Calculated properties

Crystal, Symmetry, Functional, Hole effective mass (harmonic mean over directions) [m_e]
SiGeN2, Pmn21, DFT (LDA), 0.364